Pd5Mn (space group Cmmm, No. 65) was studied in r2SCAN meta-GGA (remark: without LO-TO splitting), where its highest zone-center phonon equals 214 cm⁻¹.